First-principles data

Calculations on the gas-phase silylation reaction NbCl5 + Si2H6 → Nb(SiH3)Cl4 + SiH3Cl with r²SCAN-D4 on a saddle from the learned potential OrbMol-v2 (remark: not checked against measurements; DFT didn't confirm this saddle) yield a transition-state electronic energy relative to the separated reactants (singlet path) of 109.6 kJ/mol.